Simulation summary

compound, space group, functional, mean formation energy of a set of vacancies [eV]
rhombohedral Ti2Mo2Tc2Al, #166, DFT-r2SCAN, 2.18
monoclinic Ca2Zr3Ge4, #14, DFT-PBEsol, 1.96